Computed values

compound	case	theory	remark	reaction barrier from the adsorbed state [eV]
amorphous HfO2 with 6.7 OH per 100 Å² of surface	reaction O-H* + Y(MeCp)3 → O-Y(MeCp)2* + MeCpH (Y(MeCp)3 = tris(methylcyclopentadienyl)yttrium) at a full inhibitor layer of butanethiol (bound by BuSH + OH* → C4H9S* + H2O; 3.3 per nm²), 1.19 nm² cell	ωB97M-V//r2SCAN+rVV10	not checked against measurements; a spectator ligand has slipped on or left its metal; a surface atom is drawn up, over an unknown barrier; an unconfirmed saddle; crowded by its periodic images; one patch of a glass that a learned potential made	2.52